Simulation summary

Calculations on the reaction O-[C5H13O2Si]* + MoO2Cl2 → O-MoO2Cl* + [C5H13O2Si]Cl at a full inhibitor layer of trimethoxy(propyl)silane (bound by Si(nPr)(OMe)3 + H* → SiC5H13O2* + CH4O; 2.0 per nm²) on amorphous WO3 with 4.1 × 10¹⁴ OH/cm² (model of W native oxide) (in-plane cell area 1.46 nm², pressure of the gas 10 Pa) with transition-state theory on HSE06-D3(BJ)//r2SCAN+rVV10 (remark: not checked against measurements; an unconfirmed saddle; one patch of a glass that a learned potential made; with estimated vibrations) yield a log10 of the rate constant from the adsorbed state in s⁻¹ at 400 °C of -0.5.

With transition-state theory on optB88-vdW//r2SCAN+rVV10, we obtain for the reaction Ru(tmm)(CO)3 → Ru(tmm)(CO)2* + CO (Ru(tmm)(CO)3 = tricarbonyl(trimethylenemethane)ruthenium) at a full inhibitor layer of butanethiol (bound by BuSH + OH* → C4H9S* + H2O; 5.8 per nm²), less one molecule per cell, on hydroxylated hexagonal La2O3(0001), with 10.0 OH per nm² (1.20 nm² cell, gas at 10 Pa) (remark: not checked against measurements; from a constrained structure, not a true saddle; the slab has a lower form; the surface has many forms, and lower ones may exist; with estimated vibrations) a log10 of the rate constant from the adsorbed state in s⁻¹ at 250 °C of -24.9.

Calculations on the reaction [C3H2N2]H* + Ru(EtCp)2 → [C3H2N2]Ru(EtCp)* + EtCpH (Ru(EtCp)2 = bis(ethylcyclopentadienyl)ruthenium) at a full inhibitor layer of imidazole (bound by imidazole → C3H3N2* + ½ H2; 6.1 per nm²) on bare copper(111) (in-plane cell area 1.48 nm², pressure of the gas 10 Pa) with transition-state theory on optB88-vdW//r2SCAN+rVV10 (remark: not checked against measurements; from a constrained structure, not a true saddle; with estimated vibrations) yield a log10 of the rate constant from the adsorbed state in s⁻¹ at 250 °C of -32.8.

Calculations on the reaction Ta(NMe2)5 → Ta(NMe2)4* + NMe2* (Ta(NMe2)5 = pentakis(dimethylamido)tantalum) at a full inhibitor layer of bis(dimethylamino)dimethylsilane (bound by SiMe2(NMe2)2 → SiC6H17N2* + ½ H2; 1.9 per nm²), less one molecule per cell, on bare ruthenium(0001) (in-plane cell area 1.57 nm², pressure of the gas 10 Pa) with transition-state theory on r2SCAN+rVV10 (remark: not checked against measurements; from a constrained structure, not a true saddle; the inhibitors move aside, over an unknown barrier; the top may be a constrained point on the way into the layer; with estimated vibrations) yield a log10 of the rate constant from the adsorbed state in s⁻¹ at 250 °C of -4.2.

With transition-state theory on rev-vdW-DF2//r2SCAN+rVV10, we obtain for the reaction Ru(EtCp)(dmpd) → Ru(EtCp)* + dmpd* (Ru(EtCp)(dmpd) = (2,4-dimethylpentadienyl)(ethylcyclopentadienyl)ruthenium) on bare Mo(110) (1.12 nm² cell, gas at 10 Pa) (remark: this method missed its lab check on sticking probabilities; a higher saddle may lie on the way; crowded by its periodic images; the adsorbed molecule has a nearly broken bond; with estimated vibrations) a log10 of the rate constant from the adsorbed state in s⁻¹ at 250 °C of 5.1.

With transition-state theory on rev-vdW-DF2//r2SCAN+rVV10, we obtain for the reaction MoCl5 → MoCl5* (in which the surface's Si-Ge bond parts) on Si0.5Ge0.5(100)-(2×1), with one H on each dimer atom (1.22 nm² cell, gas at 10 Pa) (remark: this method missed its lab check on sticking probabilities; a structure isn't fully relaxed; one random arrangement of the alloy; other bonds change too; with estimated vibrations) a log10 of the rate constant from the adsorbed state in s⁻¹ at 250 °C of 3.3.

Calculations on the reaction O-[C3H9Si]* + Co(iPr-amd)2 → O-Co(iPr-amd)* + [C3H9Si]iPr-amd (Co(iPr-amd)2 = bis(N,N'-diisopropylacetamidinato)cobalt) at a full inhibitor layer of (dimethylamino)trimethylsilane (bound by SiMe3(NMe2) + H* → SiC3H9* + C2H7N; 2.8 per nm²), less one molecule per cell, on amorphous SiO2 with 4.1 OH per nm² (1.45 nm² cell, gas at 10 Pa) with transition-state theory on ωB97M-V//r2SCAN+rVV10 (remark: not checked against measurements; a higher saddle may lie on the way; an unconfirmed saddle; one patch of a glass that a learned potential made; the slab has a lower form; with estimated vibrations) yield a log10 of the rate constant from the adsorbed state in s⁻¹ at 250 °C of -17.8.

Calculations on the reaction [C4H7O]* + Hf(NMe2)4 → NMe2* + [C4H7O]Hf(NMe2)3* (Hf(NMe2)4 = tetrakis(dimethylamido)hafnium) at a full inhibitor layer of butanal (bound by butanal → C4H7O* + ½ H2; 5.4 per nm²) on bare Pt(111) (1.67 nm² cell, gas at 10 Pa) with transition-state theory on optB88-vdW//r2SCAN+rVV10 (remark: not checked against measurements; a structure isn't fully relaxed; from a constrained structure, not a true saddle; the reference layer relaxed to a lower form; with estimated vibrations) yield a log10 of the rate constant from the adsorbed state in s⁻¹ at 250 °C of -22.1.

With transition-state theory on rev-vdW-DF2//r2SCAN+rVV10, we obtain for the reaction Hf(NMe2)4 → C8H23HfN4* + H* (by C-H scission; Hf(NMe2)4 = tetrakis(dimethylamido)hafnium) at a full inhibitor layer of (3-aminopropyl)triethoxysilane (bound by APTES → SiC7H18NO2* + C2H5O*; 1.3 per nm²) on bare tungsten(110) (in-plane cell area 1.48 nm², pressure of the gas 10 Pa) (remark: not checked against measurements; its electronic state is in doubt; the reference layer relaxed to a lower form; with estimated vibrations) a log10 of the rate constant from the adsorbed state in s⁻¹ at 250 °C of -8.3.

Calculations on the reaction N-H* + Ru(dmbd)(CO)3 → N-Ru(CO)3(dmbd·H)* (Ru(dmbd)(CO)3 = tricarbonyl(2,3-dimethylbutadiene)ruthenium) on (2×1)-reconstructed Si(100) with each dimer capped by one NH2 and one H (NH2 groups all on the same side of the row) (in-plane cell area 1.18 nm², pressure of the gas 10 Pa) with transition-state theory on ωB97M-V//r2SCAN+rVV10 (remark: r2SCAN+rVV10 missed its lab check on sticking probabilities; a lower path may exist; with estimated vibrations) yield a log10 of the rate constant from the adsorbed state in s⁻¹ at 250 °C of -4.4.

With transition-state theory on rev-vdW-DF2//r2SCAN+rVV10, we obtain for the reaction N-H* + Ir(MeCp)(chd) → N-Ir(MeCp)(chd·H)* (Ir(MeCp)(chd) = (1,3-cyclohexadiene)(methylcyclopentadienyl)iridium) on amorphous Si3N4 with surface densities of 4.3 NH2 and 4.3 NH per nm² (in-plane cell area 1.16 nm², pressure of the gas 10 Pa) (remark: this method missed its lab check on sticking probabilities; its edge-sharing tetrahedra may be unusually reactive; one patch of a glass that a learned potential made; the saddle may be that of another motion; the slab has a lower form; with estimated vibrations) a log10 of the rate constant from the adsorbed state in s⁻¹ at 250 °C of -6.5.

With transition-state theory on rev-vdW-DF2//r2SCAN+rVV10, we obtain for the reaction O-H* + MoF6 → O-MoF5* + HF at a full inhibitor layer of ethanol (bound by EtOH + OH* → C2H5O* + H2O; 5.4 per nm²), less one molecule per cell, on amorphous Al2O3 with 7.2 OH per nm² (1.11 nm² cell, gas at 10 Pa) (remark: not checked against measurements; one patch of a glass that a learned potential made; the slab has a lower form; with estimated vibrations) a log10 of the rate constant from the adsorbed state in s⁻¹ at 400 °C of 3.4.

With transition-state theory on optB88-vdW//r2SCAN+rVV10, we obtain for the reaction Ru(PhEt)(Et-chd) → C16H21Ru* + H* (by C-H scission; Ru(PhEt)(Et-chd) = (1-ethyl-1,4-cyclohexadiene)(ethylbenzene)ruthenium) on amorphous MoO3 surface bearing 4.1 OH groups per square nanometer, a model of the native oxide on Mo metal (in-plane cell area 1.46 nm², pressure of the gas 10 Pa) (remark: r2SCAN+rVV10 missed its lab check on sticking probabilities; a lower path may exist; an upper limit; from a constrained structure, not a true saddle; its electronic state is in doubt; one patch of a glass that a learned potential made; with estimated vibrations) a log10 of the rate constant from the adsorbed state in s⁻¹ at 250 °C of -2.4.

Calculations on the reaction Ru(acac)3 → RuC15H21O6* (in which its C bonds to the surface's O; Ru(acac)3 = tris(acetylacetonato)ruthenium) on hydroxylated ZrO2(-111) in the monoclinic phase, with 4.5 bridging OH/nm² (in-plane cell area 1.33 nm², pressure of the gas 10 Pa) with transition-state theory on optB88-vdW//r2SCAN+rVV10 (remark: r2SCAN+rVV10 missed its lab check on sticking probabilities; a lower, reacted state exists; crowded by its periodic images) yield a log10 of the rate constant from the adsorbed state in s⁻¹ at 250 °C of 6.1.

With transition-state theory on HSE06-D3(BJ)//r2SCAN+rVV10, we obtain for the reaction Ru(C6H6)(chd·H)* + H2 → RuH(C6H6)(chd·H)* + H* (with that H on an atom that held the fragment) on amorphous HfO2 with 6.7 OH per nm², carrying the product of O-H* + Ru(C6H6)(chd) → O-Ru(C6H6)(chd·H)* (1.19 nm² cell, gas at 10 Pa) (remark: not checked against measurements; a barrierless path may exist; a lower path may exist; one patch of a glass that a learned potential made; with estimated vibrations) a log10 of the rate constant from the adsorbed state in s⁻¹ at 250 °C of -5.8.

Calculations on the reaction Ru(dmbd)(CO)2* + H2 → Ru(dmbd)(CO)(H2)* + CO on wurtzite CoO(0001) with 5.7 bridging OH per nm² (a model of cobalt's native oxide), carrying the product of Ru(dmbd)(CO)3 → Ru(dmbd)(CO)2* + CO (in-plane cell area 1.40 nm², pressure of the gas 10 Pa) with transition-state theory on rev-vdW-DF2//r2SCAN+rVV10 (remark: not checked against measurements; a higher saddle may lie on the way; a lower path may exist; other bonds change too; the ligand could probably leave far faster unaided; this method nearly closes the oxide's gap; with estimated vibrations) yield a log10 of the rate constant from the adsorbed state in s⁻¹ at 250 °C of 2.3.

Calculations on the reaction O-H* + Ru(tmm)(CO)3 → O-Ru(CO)3(tmm·H)* (Ru(tmm)(CO)3 = tricarbonyl(trimethylenemethane)ruthenium) at a full inhibitor layer of 3-hexyne (bound by hexyne + H* → C6H11*; 3.1 per nm²), less one molecule per cell, on TiN(111) terminated by a full O overlayer where the next N plane would sit, with one H per three O (in-plane cell area 1.62 nm², pressure of the gas 10 Pa) with transition-state theory on optB88-vdW//r2SCAN+rVV10 (remark: not checked against measurements; from a constrained structure, not a true saddle; with estimated vibrations) yield a log10 of the rate constant from the adsorbed state in s⁻¹ at 250 °C of -16.8.

With transition-state theory on optB88-vdW//r2SCAN+rVV10, we obtain for the reaction Ru(cymene)(chd) → Ru(cymene)* + chd (Ru(cymene)(chd) = (1,3-cyclohexadiene)(p-cymene)ruthenium) on amorphous Ta2O5 with 4.7 OH per nm² (1.27 nm² cell, gas at 10 Pa) (remark: r2SCAN+rVV10 missed its lab check on sticking probabilities; a lower path may exist; one patch of a glass that a learned potential made; the slab has a lower form; with estimated vibrations) a log10 of the rate constant from the adsorbed state in s⁻¹ at 250 °C of -9.2.

Calculations on the reaction Si3H8 → Si2H5* + SiH3* on clean p(2×2)-reconstructed Ge(100) surface with asymmetric dimers (in-plane cell area 1.28 nm², pressure of the gas 10 Pa) with transition-state theory on rev-vdW-DF2//r2SCAN+rVV10 (remark: this method missed its lab check on sticking probabilities; a lower path may exist; with estimated vibrations) yield a log10 of the rate constant from the adsorbed state in s⁻¹ at 250 °C of 5.1.